HSE06@PBE run on boron nitride (space group Fmm2), nanosheet, 2-layer finished: computed bandgap energy = 5.40 eV; vs observed: BN (hexagonal, P63/mmc): band gap 5.9 eV (monolayer, 298 K, approximate value)
r²SCAN run on Ge2SiC (space group P-4m2), P substituting for Si, 1 in 8 finished: density of states within about 0.4 eV of the Fermi energy = 0.124 states/eV per atom
PET-OMat-S (machine-learned potential) run on perovskite caesium cadmium fluoride, neutral copper at an interstitial site (Cu_i), 40-atom supercell, elemental reference states finished: formation energy = 2.81 eV
PBEsol run on CrFeAs (space group P4/nmm), (100) surface, 3.6 Å film finished: work function Φ = 4.68 eV
PBE run on Pd4GeSi (space group P-6), zinc replacing germanium (ZnGe) (site 3 of 3), 1 out of 6 finished: unit-cell parameter a = 6.656 Å, length of lattice vector c = 6.990 Å, average distance from the dopant site to its 9 nearest neighbors = 2.645 Å, relative change in mean atomic volume = -0.034 %
PBE run on (11-20)-oriented NbMoN2 surface (space group P63/mmc), thickness t = 4.4 Å finished: density of states within about 0.2 eV of the Fermi energy = 0.830 states/eV per atom
vdW-DF-cx run on GaAl3S6 (space group R3), P substituting for S (site 2 of 2), 16.7% P finished: computed widest gap in the density of states around EF = 1.052 eV, computed E_LUMO − E_HOMO = 0.000 eV
PBE+D3(BJ) run on HfTiS2Se2 (space group Cm), nanosheet, 1 ML finished: average distance from each atom to its closest neighbor = 2.494 Å, separation of the outermost nuclei along the surface normal = 3.199 Å, unit-cell parameter a = 3.556 Å, unit-cell edge length b = 6.158 Å
r²SCAN+D3(BJ) run on LiLa5Si4 (space group Amm2) finished: density of states within about 0.4 eV of the Fermi energy = 0.669 states/eV per atom
PET-OMat-S (machine-learned potential) run on SiGe3S8 (space group C2) finished: E_form = -0.35 eV/atom
r²SCAN run on Ga3Al2AsSb4 (space group Imm2), (100) surface, 8.6 Å film finished: surface energy = 0.60 J/m^2
rev-vdW-DF2 run on GeSn2S3Se3 (space group Cm) (remark: doubtful) finished: directionally averaged hole effective mass (harmonic mean) = 1.383 m_0
MACE-MPA-0+D3(BJ) (machine-learned potential) run on Al3B5N8 (space group Cm), C substituting for N (site 4 of 6), 1 in 16 finished: substitutional energy = 3.52 eV
PBEsol run on Ga3PAs2 (space group Imm2), (100) surface, 5.9 Å film finished: surface energy = 0.79 J/m^2
PBEsol run on CuPt-ordered InGaSb2 finished: atomic volume = 31.6 Å³/atom
MS2 run on (11-20)-oriented niobium(II) sulfide surface (space group P-6m2), thickness t = 6.5 Å finished: density of states within about 0.2 eV of the Fermi energy = 0.586 states/eV per atom
PBEsol run on ZrTa2C3 (space group P-3m1), neutral vacant zirconium site (VZr), 24-atom supercell, elemental reference states finished: formation energy = 6.40 eV
PBE run on (010)-oriented GeSiO4 surface (space group P21/c), thickness t = 4.3 Å (remark: doubtful: it includes the strain energy of another functional's geometry) finished: surface energy = 0.80 J/m^2
PBEsol+U run on TiGeSi2O8 (space group C2) finished: atomic volume = 14.2 Å³/atom
PBEsol0 run on Ge2Si (space group C2/m), manganese replacing silicon (MnSi) (next to 4 Ge), x_Mn = 25% finished: computed E_LUMO − E_HOMO = 0.000 eV, net magnetic moment of the simulation cell (spin only) = 3 μ_B, maximum local spin moment = 3.903 μ_B
PBE run on NbCoNiSi2 (space group I-4m2) (remark: doubtful: it includes the strain energy of another functional's geometry) finished: E_form = -0.51 eV/atom
PBEsol run on (110)-oriented RuZnB4 surface (space group Pmm2), thickness t = 9.8 Å (remark: doubtful: it includes the strain energy of another functional's geometry) finished: surface energy = 1.26 J/m^2
SevenNet-l3i5+D3(BJ) (machine-learned potential) run on WMoS4 (space group C2/m) finished: E_form = -0.99 eV/atom
WC run on InBi (space group P4/nmm), (100) surface, 14.9 Å film finished: density of states within about 0.2 eV of the Fermi energy = 0.439 states/eV per atom
PBE run on Mg3CdTe4 (space group P-43m) finished: unit-cell parameter a = 6.535 Å
PBE run on Hf4ZnSn (space group C2/m), (010) surface, 5.4 Å film finished: work function Φ = 3.59 eV
BLYP run on Na2BaSi4 (space group Ima2), strontium replacing sodium (SrNa) (13-fold site), 1 out of 8 (remark: doubtful: it includes the strain energy of another functional's geometry) finished: substitutional energy = -0.13 eV
PBEsol run on MgCd2ZnTe2Se2 (space group P1) finished: E_form = -0.61 eV/atom
PBE run on Sn2SiGe3 (space group P3m1), aluminum replacing tin (AlSn) (site 2 of 2), 1 out of 8 finished: substitutional energy = -0.01 eV
LDA run on (110)-oriented MgAg2 surface (space group C2/m), thickness t = 8.9 Å (remark: doubtful: it includes the strain energy of another functional's geometry) finished: surface energy = 1.13 J/m^2
PBEsol run on Cd2ZnSe2Te (space group Cm), neutral vacant cadmium site (VCd) (site 4 of 4), supercell of 36 atoms finished: average outward displacement of the defect's nearest neighbors = -0.253 Å, largest host-atom relaxation distance = 0.316 Å
r²SCAN run on ScBC (space group P63/mmc), (11-20) surface, 5.8 Å film finished: density of states within about 0.2 eV of the Fermi energy = 0.376 states/eV per atom